| formula | space group | case | method | remark | E_surf [J/m2] |
|---|---|---|---|---|---|
| W3Mo | I4/mmm | (100) surface, 4.5 Å film | HSE12s | doubtful: it includes the strain energy of another functional's geometry | 3.53 |
| MnNi2Al3 | P4/mmm | (110) surface, 5.9-Å-thick slab | MACE-MPA-0 (machine-learned potential) | - | 1.61 |
| Ti3MoGa2 | P4/mmm | (110) surface, 9.0-Å-thick slab | r2SCAN+SOC | - | 1.97 |
| Y3Au5 | P-62m | (10-10) surface, 6.3-Å-thick slab | r2SCAN | - | 1.26 |
| LaAlGe2 | Cmcm | (001) surface, 11.8-Å-thick slab | HSE06 | doubtful: it includes the strain energy of another functional's geometry | 0.53 |
| CrRh8 | I4/mmm | (110) surface, 11.3 Å film | r2SCAN | - | 2.52 |
| CuPtSb | Cmce | (010) surface, 12.0-Å-thick slab | MACE-MPA-0 (machine-learned potential) | - | 0.60 |
| NiBi2 | Pa-3 | (001) surface, 9.7 Å film | MACE-MPA-0 (machine-learned potential) | - | 0.26 |